First-principles data

Al_Sc at the Σ5 (310)[001] STGB in L1₂ Al₃Sc, in place of an scandium atom 2.2 Å from the boundary plane, one antisite atom per 1.06 nm² / r²SCAN (remark: not checked against measurements) / segregation energy from a substitutional site in bulk Al3Sc (negative if bound) -0.56 eV